First-principles data

Calculations on Y on Al's site next to Y on Al's site in alpha-Al2O3 [R-3c] (charge +2, spin 1, about C1 symmetry) with r2SCAN on HSE06 geometries yield a net spin on all the Al atoms of -0.04 electrons, a net spin on all the O atoms of 2.02 electrons and a net spin on all the Y atoms of 0.01 electrons.
Calculations on Ca on Al's site next to Ge on Al's site in wurtzite AlN [P63mc] (charge -1, spin 1/2, about C1 symmetry) with PBEsol on HSE06 geometries (remark: this charge is never the stable one) yield a net spin on all the Al atoms of 0.22 electrons, a net spin on all the Ca atoms of 0.00 electrons, a net spin on all the Ge atoms of 0.25 electrons and a net spin on all the N atoms of 0.54 electrons.